Computed values

formula, system, method, result
the reactant complex of the gas-phase ligand exchange WH2Br3 + AlH3 → WH3Br2 + AlH2Br, doublet, ωB97X-D3(BJ), W-Br bond length (bond that breaks during the reaction) 2.40 Å; Mayer bond order of the W–Br bond broken in the reaction 1.20; Al-H bond length (bond that breaks during the reaction) 1.78 Å; Mayer bond order of the Al–H bond broken in the reaction 0.36; d(W–H) for the bond formed by the reaction 1.79 Å; Mayer bond order (MBO) of the W–H bond created during the reaction 0.57
gas-phase proton-transfer reaction W(CH₃O)Br₄ + CH₃OH → W(CH₃O)₂Br₃ + HBr, -, ωB97X-D3(BJ), reacting W-Br bond length in reactant 1 2.40 Å; MBO(W–Br) for the reacting bond in the first reactant 1.16; Hirshfeld charge q_W in reactant 1 0.49 e; length of the reacting H–O bond in the second reactant 0.96 Å; Mayer bond index for the H-O bond that reacts in the second reactant 0.98
"reactant-side complex (gas-phase ligand exchange, WHBr₄ + BH₃ → WH₂Br₃ + BH₂Br)", doublet spin state, ωB97X-V, W-Br bond length (bond that breaks during the reaction) 2.45 Å; Mayer bond order of the W–Br bond broken in the reaction 1.18; B-H bond length (bond that breaks during the reaction) 1.31 Å; Mayer bond order of the B–H bond broken in the reaction 0.51; d(W–H) for the bond formed by the reaction 1.86 Å; Mayer bond order (MBO) of the W–H bond created during the reaction 0.41